Calculated properties

bare Mo(110), reaction [C2H5S]* + MoCl5 → Cl* + [C2H5S]MoCl4 at a full inhibitor layer of ethanethiol (bound by EtSH → C2H5S* + ½ H2; 5.9 per nm²), 1.54 nm² cell / r²SCAN+rVV10 (remark: not checked against measurements) / reaction energy between isolated reactants and isolated products: -0.04 eV
TaCl5* + SiCl3* -> TaCl4* + SiCl4* on Si-terminated TaSi2 (10-12) / optB88-vdW//rev-vdW-DF2 (remark: this method puts whole depositions too far uphill) / energy of reaction with all species adsorbed separately: 0.60 eV
bare (111) face of iridium, reaction RuO4 → RuO3* + O*, lateral cell area: 1.02 nm² / r²SCAN+rVV10 (remark: not checked against measurements) / reaction energy from the separated reactants to the adsorbed products: -3.47 eV
otherwise H-covered Si(001)-2×1, with its top layer of Ge, reaction PHC(CH3)3* → PH2* + CH2C(CH3)2(g) (β-hydride elimination; the group's β H atom goes to the P atom that bore the alkyl) at the two atoms of one dimer (Ge-PHC(CH3)3 and Ge-H), 2.36 nm² cell / rev-vdW-DF2//r²SCAN+rVV10 (remark: not checked against measurements) / ΔE to the non-interacting products (reaction energy): 1.05 eV / energy of reaction to the adsorbed products (desorption not included): 0.85 eV / energy of desorption of the gaseous product: 0.20 eV
a-Ta2O5 (4.7 OH/nm²), reaction Ru(tmm)(CO)3 → Ru(tmm)(CO)2* + CO (Ru(tmm)(CO)3 = tricarbonyl(trimethylenemethane)ruthenium) at a full inhibitor layer of acetic acid (bound by AcOH + OH* → C2H3O2* + H2O; 3.9 per nm²), lateral cell area: 1.27 nm² / HSE06-D3(BJ)//r²SCAN+rVV10 (remark: not checked against measurements; one patch of a glass that a learned potential made; the reference layer relaxed to a lower form; the separated products may be too high; the slab has a lower form) / reaction energy between isolated reactants and isolated products: 0.51 eV
decomposition of surface-bound SiIOCH3 to surface-bound CH3O and SiI on silicon-terminated NbSi2(10-12) / rev-vdW-DF2 (remark: not checked against measurements; the surface itself rearranges; a pose with a barely broken bond is lower) / energy of reaction with all species adsorbed separately: -0.71 eV
H atom transfer from adsorbed C2H2 to the Si-terminated Mo3Si(110) surface, leaving CHC* / r²SCAN+rVV10//rev-vdW-DF2 (remark: not checked against measurements) / energy of reaction with all species adsorbed separately: 0.54 eV
dissociation of adsorbed CH2C(NH)NH2 into adsorbed CH2C(N)NH2 and H on the Ni/Si-terminated NiSi(111) surface / r²SCAN+rVV10//rev-vdW-DF2 (remark: not checked against measurements) / energy of reaction with all species adsorbed separately: -0.59 eV
H atom transfer from adsorbed HN(CH3)2 to the Si-terminated CoSi2(111) surface, leaving CH3NHCH2* / r²SCAN+rVV10//rev-vdW-DF2 (remark: not checked against measurements) / energy of reaction with all species adsorbed separately: 0.24 eV
bare (110) face of tungsten, reaction Mo(PhEt)2 → C16H19Mo* + H* (by C-H scission; Mo(PhEt)2 = bis(ethylbenzene)molybdenum) at a full inhibitor layer of acetylacetone (enol) (bound by Hacac → C5H7O2* + ½ H2; 2.7 per nm²), lateral cell area: 1.48 nm² / r²SCAN+rVV10 (remark: not checked against measurements) / reaction energy from the separated reactants to the adsorbed products: 0.62 eV
pristine TiN(100), reaction [C6H6N]* + MoOCl4 → Cl* + [C6H6N]MoOCl3 at a full inhibitor layer of aniline (bound by aniline → C6H6N* + ½ H2; 4.5 per nm²), lateral cell area: 1.78 nm² / r²SCAN+rVV10 (remark: not checked against measurements; other bonds change too) / reaction energy from the separated reactants to the adsorbed products: -1.47 eV / reaction energy between isolated reactants and isolated products: -0.06 eV
a-Si3N4 with 4.3 NH2/nm² and 4.3 NH/nm², reaction N-H* + Hf(NMe2)4 → N-Hf(NMe2)3* + HNMe2 (Hf(NMe2)4 = tetrakis(dimethylamido)hafnium) at a full inhibitor layer of HCOOH (bound by HCOOH + NH2* → CHO2* + NH3; 4.3 per nm²), less one molecule per cell,, lateral cell area: 1.16 nm² / optB88-vdW//r²SCAN+rVV10 (remark: not checked against measurements; its edge-sharing tetrahedra may be unusually reactive; one patch of a glass that a learned potential made; the slab has a lower form) / reaction energy from the separated reactants to the adsorbed products: -1.22 eV
Al(CH3)ClF* ⟶ Al(CH3)Cl* + F* at the Al-terminated (110) facet of γ-phase TiAl / RPBE//rev-vdW-DF2 (remark: this method puts whole depositions too far uphill) / energy of reaction with all species adsorbed separately: 0.41 eV
α-cristobalite SiO2(101) with 4.9 single silanols per nm², etch step (*O)3Ti(OH) + HF(g) → (*O)3TiF + H2O(g) (HF replacing OH; Ti in place of the reacting Si atom), 1.63 nm² cell / HSE06-D3(BJ)//r²SCAN+rVV10 (remark: not checked against measurements) / ΔE_rxn with reactants and products at infinite separation: -0.40 eV / ΔE_rxn from isolated reactants to adsorbed products (before desorption): -1.08 eV / desorption energy E_des of the volatile product: 0.68 eV
Cu2O(100) with 5.6 bridging OH per nm² (a model of copper's native oxide), reaction Ru(tmm)(CO)3 → Ru(tmm)(CO)2* + CO (Ru(tmm)(CO)3 = tricarbonyl(trimethylenemethane)ruthenium) at a full inhibitor layer of 3-hexyne (bound by hexyne + H* → C6H11*; 2.8 per nm²), 1.43 nm² cell / r²SCAN+rVV10 (remark: not checked against measurements; the separated products may be too high) / reaction energy between isolated reactants and isolated products: 1.89 eV
scission of surface-bound OH into adsorbed H and O on the Si-terminated (011) plane of IrSi (Miller indices referred to axes with b < a < c) / r²SCAN+rVV10//rev-vdW-DF2 (remark: not checked against measurements) / energy of reaction with all species adsorbed separately: 1.05 eV
otherwise H-covered 4H-SiC(000-1), reaction C2H5* → H* + C2H4(g) (β-hydride elimination; the group's β H atom goes to the C atom that bore the alkyl) at two neighbouring top atoms (C-C2H5 and C-H), 0.98 nm² cell / RPBE//r²SCAN+rVV10 (remark: not checked against measurements) / ΔE to the non-interacting products (reaction energy): 0.18 eV / energy of reaction to the adsorbed products (desorption not included): 0.28 eV / energy of desorption of the gaseous product: -0.09 eV
*C2H4 → *CH2CH + *H on CH*-precovered Ru(0001), 9.8 CH* nm⁻², simulation cell of 1.02 nm² in the surface plane / rev-vdW-DF2 (remark: not checked against measurements) / energy of reaction with all species adsorbed separately: -0.28 eV
amorphous MoO3 with 4.1 OH per nm² (a model of molybdenum's native oxide), reaction [C6H6N]* + Hf(NMe2)4 → NMe2* + [C6H6N]Hf(NMe2)3 (Hf(NMe2)4 = tetrakis(dimethylamido)hafnium) at a full inhibitor layer of aniline (bound by aniline + OH* → C6H6N* + H2O; 2.7 per nm²), 1.46 nm² cell / optB88-vdW//r²SCAN+rVV10 (remark: not checked against measurements; a structure isn't fully relaxed; one patch of a glass that a learned potential made) / reaction energy from the separated reactants to the adsorbed products: -1.10 eV
bare (111) face of copper, reaction Si(nPr)(OMe)3 → C6H15O3Si* + H* (by C-H scission; Si(nPr)(OMe)3 = trimethoxy(propyl)silane), lateral cell area: 1.48 nm² / rev-vdW-DF2//r²SCAN+rVV10 (remark: not checked against measurements) / reaction energy before product desorption, relative to the separated reactants, with the surface annealed: -0.12 eV
reaction Rh(acac)(CO)2* + O* → Rh(CO)2* + CH3C(O)2CHC(CH3)O* on Rh(211), acac: acetylacetonate / r²SCAN+rVV10//rev-vdW-DF2 (remark: this method puts whole depositions too far uphill; the slab's lower magnetic state isn't used) / energy of reaction with all species adsorbed separately: 0.29 eV
surface reaction SiH3OC(CH3)(CHC(CH3)(O))_ads → acac_ads + SiH3_ads on Co(0001), acac: acetylacetonate / r²SCAN+rVV10//rev-vdW-DF2 (remark: not checked against measurements; a lower, chelated state may have been missed) / energy of reaction with all species adsorbed separately: -1.95 eV
CH3CH2CH3(ads) → CH3CH2CH2(ads) + H(ads) on ε-TaN(10-11) (N termination) / RPBE//rev-vdW-DF2 (remark: not checked against measurements) / energy of reaction with all species adsorbed separately: -0.59 eV
SiN* → N* + Si* on Co/Si-terminated CoSi(100) / rev-vdW-DF2 (remark: not checked against measurements) / energy of reaction with all species adsorbed separately: 0.57 eV
MoO(OH)_ads → MoO2_ads + H_ads on silicon-terminated tetragonal MoSi2(112) / RPBE//rev-vdW-DF2 (remark: this method puts whole depositions too far uphill) / energy of reaction with all species adsorbed separately: -0.63 eV
AlN(0001) surface with hydrogen adatoms, reaction In(CH3)3(g) + H* → In(CH3)2* + CH4(g) (exchange with a surface group; the molecule's C atom bonds to the surface group's H atom, and the rest of the molecule stays on the surface) at a surface Al atom, fractional H surface coverage 0.75, slab supercell with 1.00 nm² surface area per side / r²SCAN+rVV10 (remark: not checked against measurements; other bonds change too) / energy of the separated products relative to the separated reactants: -3.18 eV
CH_ad → Cad + H_ad on Al/Ni-terminated NiAl(110) / RPBE//rev-vdW-DF2 (remark: not checked against measurements) / energy of reaction with all species adsorbed separately: 0.41 eV
monoclinic ZrO2(-111), hydroxylated (4.5 bridging OH per nm²), reaction O-[C3H9Si]* + MoO2Cl2 → O-MoO2Cl* + [C3H9Si]Cl at a full inhibitor layer of (dimethylamino)trimethylsilane (bound by SiMe3(NMe2) + H* → SiC3H9* + C2H7N; 3.0 per nm²), lateral cell area: 1.33 nm² / rev-vdW-DF2//r²SCAN+rVV10 (remark: not checked against measurements) / reaction energy from the separated reactants to the adsorbed products: -0.86 eV / reaction energy between isolated reactants and isolated products: -0.77 eV
dissociation of SiCl3OCH(CH2N(CH3)2)(CH3)* into SiCl2OCH(CH2N(CH3)2)(CH3)* and Cl* on Si-terminated NiSi2(111) / RPBE//rev-vdW-DF2 (remark: not checked against measurements) / energy of reaction with all species adsorbed separately: -0.40 eV
the reaction CH3CHCHC* → CH3CCHC* + H* on Al/Ir-terminated IrAl(110) / RPBE//rev-vdW-DF2 (remark: not checked against measurements) / energy of reaction with all species adsorbed separately: -0.07 eV
SiH2SiH2* → 2 SiH2* on the Si-terminated TiSi(210) surface (b < c < a) / optB88-vdW//rev-vdW-DF2 (remark: not checked against measurements) / energy of reaction with all species adsorbed separately: 0.36 eV
α-phase Al2O3(0001) surface after hydroxylation, with an areal density of bridging OH of 15.3 nm⁻², reaction O-H* + O-Hf(NEtMe)3* → (O)2Hf(NEtMe)2* + HNEtMe (later ligand exchange; following O-H* + Hf(NEtMe)4 → O-Hf(NEtMe)3* + HNEtMe; the grafted Hf is bonded to one O and two OH of the surface), 1.37 nm² slab cell / ωB97M-V//r²SCAN+rVV10 (remark: not checked against measurements) / ΔE to the non-interacting products (reaction energy): 0.85 eV / reaction energy to the separated products at the best site found: 0.29 eV / energy of reaction to the adsorbed products (desorption not included): -0.23 eV / energy of desorption of the gaseous product: 1.08 eV